Calculated properties

| Crystal | Space group | Case | Theory | Result |
|---|---|---|---|---|
| ordered ZnSe0.75Te0.25 | Amm2, orthorhombic | neutral Te-on-Se antisite (site 1 of 2), supercell size: 32 atoms | DFT-HSE06 | theoretical widest gap near the Fermi level 1.829 eV; theoretical gap between filled and empty levels 1.829 eV |
| ordered Hg0.2Zn0.8Te(100) | Imm2, orthorhombic | 4.3 Å thick | DFT-HSE06 | theoretical smallest direct gap 2.845 eV |